DFT results

[DD-PBE0 on HSE06 geometries] sinoite (disilicon dinitride oxide), nearest-neighbor P_{Si}–H_{i} pair, charge -1, spin 1/2, about C1 symmetry, nucleus: Si with 3 N at 1.64 to 1.75 Å and 1 O at 1.65 Å, 4.1 Å from the atom with the most spin (remark: this charge is never the stable one; the isotropic part lacks core polarization): isotropic ²⁹Si hyperfine coupling a = -7.89 MHz, axial ²⁹Si hyperfine coupling b (A∥ = a + 2b) = -1.12 MHz
[HSE06-D3(BJ)//r²SCAN+rVV10] 2×1-reconstructed Si0.5Ge0.5(100) surface, one Cl per dimer atom, etch step Cl2(g) → 2 Cl (together on the site's own Si), with the surface's Ge-Si (the named bond) and Si-Cl parted (the first reaction of Cl2 near the Si-Ge back bond of (*Ge)(*Si)SiCl2; once the site has reacted with 1 Cl2), 1.22 nm² cell (remark: not checked against measurements; includes the strain of a crowded layer; one random arrangement of the alloy): adsorption energy before reaction (negative if bound) = -0.22 eV, reaction energy (from the separated reactants to the product) = -2.16 eV